Ti5NbN6 (space group C2/m) by r2SCAN -> density of electronic states g(E) within roughly 0.4 eV on either side of the Fermi level 0.406 states/eV per atom
orthorhombic Co3NiSi8 (space group Cmmm), neutral cobalt vacancy defect (site 1 of 2), 24-atom cell by r2SCAN -> density of electronic states g(E) within roughly 0.4 eV on either side of the Fermi level 0.245 states/eV per atom
monoclinic HfZr2Ti3N6 (space group Cm) by r2SCAN -> density of electronic states g(E) within roughly 0.4 eV on either side of the Fermi level 0.378 states/eV per atom
cubic Ta3Fe (space group Fm-3m) by PBEsol -> density of electronic states g(E) within roughly 0.4 eV on either side of the Fermi level 0.796 states/eV per atom